Calculated properties

formula & symmetry & system & functional & remark & result \\
\hline
InGa$_{3}$NSb$_{3}$ & Cm & - & MACE-MPA-0 (machine-learned potential) & - & lowest optical phonon frequency at Γ (imaginary shown as negative) -129.3 cm^-1 \\
Pd$_{3}$AgAu$_{2}$O$_{6}$ & P2/m & - & MACE-MPA-0 (machine-learned potential) & - & bulk modulus B 117 GPa \\
Zr$_{3}$S$_{4}$Te$_{2}$ & P$\bar{3}$m1 & at 3 GPa & vdW-DF-cx & - & density of states within about 0.2 eV of the Fermi energy 0.257 states/eV per atom \\
Ba$_{3}$CaSe$_{4}$ & P4/mmm & -3% uniaxial strain along [110] & r²SCAN & without LO-TO splitting & highest phonon wavenumber at q = 0 (without LO–TO splitting) 188 cm^-1 \\
CdCuZn2 & P4/mmm & on the lattice of AgCuZn2 & HSE06 & - & calculated band gap 0.00 eV \\
B$_{5}$N$_{2}$P$_{2}$As & I$\bar{4}$m2 & - & BEEF-vdW & without LO-TO splitting & highest phonon wavenumber at q = 0 (without LO–TO splitting) 915 cm^-1 \\
CaLaIrCu & P3m1 & - & PBEsol & without LO-TO splitting & highest phonon wavenumber at q = 0 (without LO–TO splitting) 222 cm^-1 \\
LiCuH & P4/mmm & - & r²SCAN & - & formation energy 0.06 eV/atom \\
BaRh$_{2}$Si & R$\bar{3}$m & - & HSE06 & - & calculated band gap 0.00 eV \\
AgBSe2 & I-42d & - & HSE06 & - & m$_{e}$* 0.35 m₀ \\
Cd$_{2}$Si$_{3}$GeO$_{10}$ & P$\bar{1}$ & - & r²SCAN & - & static dielectric constant ε$_{0}$ 10.7 \\
ZrVW & P4/nmm & - & HSE06 & - & density of states within about 0.2 eV of the Fermi energy 0.796 states/eV per atom \\
Ag3AsS4 & Pmn21 & - & HSE06 & - & formation energy -0.18 eV/atom \\
Sr2Se3 & I41md & at 2 GPa & BLYP & - & average volume per atom 29.1 Å³ per atom \\
NbRhAg$_{2}$ & P4/mmm & on the lattice of NbRhCo2 & LDA & - & density of states within about 0.2 eV of the Fermi energy 0.978 states/eV per atom; average band velocity magnitude at E$_{F}$ 3.312 10⁵ m/s; elastic tensor component C$_{11}$ 696.6 GPa; elastic tensor component C$_{12}$ 401.5 GPa; elastic tensor component C$_{13}$ 553.5 GPa; elastic tensor component C$_{33}$ 638.1 GPa \\
CdHgZn$_{2}$Se$_{4}$ & P$\bar{4}$2m & - & SG4 & - & directionally averaged hole effective mass (harmonic mean) 0.095 m₀ \\